First-principles data

crystal & space group & system & theory & strain energy [meV per atom] & average in-plane stress (tensile positive) [GPa] \\
\hline
BaMnOsO6 (barium manganese osmium oxide) & P312 & -4.5% biaxial strain in the (0001) plane & SevenNet-0 (machine-learned potential) & 29.64 & -6.675 \\